Computed values

formula; symmetry; method; result
rhombohedral Ni1 Rh4 Si2; R-3m, #166; r2SCAN meta-GGA; "density ρ 9.36 g/cc; energy above the convex hull of competing phases 13 meV per atom; energy of cohesion 5.72 eV/atom; DOS at EF 0.50 per eV per atom"
tetragonal Ba3 O6 Y2; I4/mmm, #139; r2SCAN meta-GGA; "density ρ 5.54 g/cc; energy above the convex hull of competing phases 48 meV per atom; energy of cohesion 6.09 eV/atom"
Sc4GaTe3; P2/c; r2SCAN meta-GGA; "density ρ 5.32 g/cc; energy above the convex hull of competing phases 29 meV per atom; energy of cohesion 4.39 eV/atom; DOS at EF 0.37 per eV per atom"
tetragonal As1 Cu1 In2 S2; I-4m2, #119; r2SCAN+rVV10; "density ρ 5.15 g/cc; energy above the convex hull of competing phases 34 meV per atom; energy of cohesion 3.61 eV/atom; DOS at EF 0.00 per eV per atom"
triclinic Cr6 O11; P-1, #2; r2SCANh; "density ρ 5.01 g/cc; energy above the convex hull of competing phases 20 meV per atom"
CaPd7; Fm-3m; MS2; "density ρ 10.52 g/cc; DOS at EF 1.21 per eV per atom"
ilmenite-type manganese metastannate; R-3, #148; r2SCAN+U; "density ρ 6.08 g/cc; energy above the convex hull of competing phases 1 meV per atom"
hexagonal aluminum iodate; P6₃, #173; r2SCAN meta-GGA; "density ρ 4.95 g/cc; energy above the convex hull of competing phases -48 meV per atom; energy of cohesion 3.40 eV/atom"